PET-MAD-S 1.6 (machine-learned potential) run on lithium lanthanum lead phosphide (LiLaPbP2) (Pmmm) finished: lowest zone-centre optic mode frequency (negative when imaginary) = -55.36 cm^-1
MACE-MPA-0 (machine-learned potential) run on Li4TiCO6 (C2) finished: lowest zone-centre optic mode frequency (negative when imaginary) = -56.44 cm^-1
r²SCAN+rVV10 run on As2S3 (C2/m), on the lattice of As2Se3 finished: lowest zone-centre optic mode frequency (negative when imaginary) = -73.65 cm^-1
MACE-MPA-0 (machine-learned potential) run on gamma titanium aluminide, uniaxially strained by -1% along [100] finished: lowest zone-centre optic mode frequency (negative when imaginary) = 225.5 cm^-1
PBE run on intermetallic InAl2 (P-3m1) finished: lowest zone-centre optic mode frequency (negative when imaginary) = 36.08 cm^-1
PBE run on HfTiGe2Si2 (F222) finished: lowest zone-centre optic mode frequency (negative when imaginary) = 109.2 cm^-1
PET-OMAD-S (machine-learned potential) run on intermetallic LiZrPt2 (Fm-3m), under 2 GPa pressure finished: lowest zone-centre optic mode frequency (negative when imaginary) = 97.59 cm^-1
PBEsol run on rock-salt zinc oxide, biaxially strained by +1.6% in the (001) plane, cell otherwise fixed finished: lowest zone-centre optic mode frequency (negative when imaginary) = 182.0 cm^-1, direction-averaged optical dielectric constant = 5.580, n_avg (long-wavelength limit, mean over directions) = 2.362 [measured: unstrained ZnO (P63mc): refractive index = 2.02; unstrained ZnO (wurtzite, P63mc): electronic permittivity = 3.7 (298 K)]